r2SCAN gives MgO$_{6}$Zn$_{5}$ [P$\bar{3}$m1, No. 164] (under an applied pressure of 6 GPa) a static dielectric constant ε$_{0}$ of 18.
PBEsol predicts that CaMg$_{7}$O$_{8}$ [P3m1, No. 156] has a static dielectric constant ε$_{0}$ of 7.
PBEsol gives La2PbSnO6 [R-3] a static dielectric constant ε$_{0}$ of 26.
r2SCAN predicts that H$_{6}$PdSr [R$\bar{3}$m, No. 166] has a static dielectric constant ε$_{0}$ of 13.
PBEsol predicts that AgAlSe2O8 [C2/m] has a static dielectric constant ε$_{0}$ of 10.
r2SCAN+D3(BJ) predicts that AuFrS [Cmcm, No. 63] has a static dielectric constant ε$_{0}$ of 8.
r2SCAN predicts that InGaSc2N4 [R3m] has a static dielectric constant ε$_{0}$ of 12.
r2SCAN gives CdS (cadmium sulfide) [P4$_{2}$/mnm, No. 136] (-2.4% uniaxial strain parallel to [110]) a static dielectric constant ε$_{0}$ of 9. Experiment gives unstrained CdS (P63mc) a static permittivity of 9.02 (single crystal, 300 K, component for shear acoustic mode).
PBEsol gives Ca$_{2}$V$_{2}$O$_{7}$ (calcium pyrovanadate) [C2/m, No. 12] a static dielectric constant ε$_{0}$ of 9.
r2SCAN predicts that theta-Al2O3 [C2/m] (-1% biaxial strain in the (001) plane) has a static dielectric constant ε$_{0}$ of 8. In experiments on unstrained Al2O3 (α, R-3c), the static permittivity is 9.5 (ceramic, approximate).
PBEsol predicts that BaSrBiAsO6 [R3] has a static dielectric constant ε$_{0}$ of 42.
r2SCAN predicts that RbAgZnS2 [C2/c] has a static dielectric constant ε$_{0}$ of 13.
r2SCAN predicts that Al$_{4}$As$_{4}$GaInP$_{2}$ [Cm, No. 8] (+3% (100) biaxial strain, out-of-plane dimension fixed) has a static dielectric constant ε$_{0}$ of 12.
PBEsol gives Sr2ScNbO6 [C2/m] a static dielectric constant ε$_{0}$ of 45.
PBEsol predicts that Ca$_{3}$Se$_{2}$Te [P$\bar{3}$m1, No. 164] has a static dielectric constant ε$_{0}$ of 12.
PBEsol predicts that La$_{4}$O$_{12}$Ti$_{3}$ [R$\bar{3}$, No. 148] (+1.2% (11$\bar{2}$0) biaxial strain) has a static dielectric constant ε$_{0}$ of 69.
r2SCAN gives ZnAl2SeTe3 [P1] a static dielectric constant ε$_{0}$ of 9.
PBEsol gives La$_{2}$O$_{6}$ScY [P$\bar{6}$m2, No. 187] a static dielectric constant ε$_{0}$ of 21.
PBEsol gives BiGaO$_{3}$ [Pmc2$_{1}$, No. 26] a static dielectric constant ε$_{0}$ of 45.
PBEsol gives Li3PO4 [I-42m] a static dielectric constant ε$_{0}$ of 6.
r2SCAN predicts that Cs$_{2}$F$_{5}$OSb [I4mm, No. 107] has a static dielectric constant ε$_{0}$ of 6.
PBEsol predicts that alpha-tellurium dioxide [P4$_{1}$2$_{1}$2, No. 92] has a static dielectric constant ε$_{0}$ of 26. In experiments on TeO2 (P41212), the static permittivity is 23.4 (single crystal, 298 K).
r2SCAN gives ScAlO$_{3}$ (scandium aluminate) [P2$_{1}$/m, No. 11] (-3% (100) biaxial strain) a static dielectric constant ε$_{0}$ of 9.
GAM predicts that BrClO$_{2}$Sr$_{2}$Zn [I4mm, No. 107] has a static dielectric constant ε$_{0}$ of 13.